Simulation summary

With r2SCAN+rVV10, we obtain for ordered Hg<sub>0.5</sub>Zn<sub>0.5</sub>Br<sub>2</sub> (No. 166) a bulk modulus B<sub>0</sub> of 23 GPa. With r²SCAN, we obtain for Ag<sub>3</sub>Cd<sub>2</sub>In (No. 164) a bulk modulus B<sub>0</sub> of 84 GPa. With r²SCAN, we obtain for MgNbVIr<sub>3</sub>Sb<sub>3</sub> (No. 8) a bulk modulus B<sub>0</sub> of 162 GPa. Calculations on Cu<sub>3</sub>Sc<sub>7</sub>Ge<sub>4</sub>W<sub>12</sub>S<sub>42</sub> (No. 1) with r²SCAN yield a bulk modulus B<sub>0</sub> of 53 GPa. Calculations on tetragonal Cu2HgSnTe4 (I-4) with r2SCAN+rVV10 yield a bulk modulus B<sub>0</sub> of 52 GPa. With r²SCAN, we obtain for ReGaGe (No. 107) a bulk modulus B<sub>0</sub> of 204 GPa. Calculations on LiTi<sub>3</sub>Pt<sub>2</sub>O (No. 227) with r²SCAN yield a bulk modulus B<sub>0</sub> of 178 GPa. With r2SCAN+U, we obtain for Cs5NiO2(O2)2 (P-1) a bulk modulus B<sub>0</sub> of 27 GPa.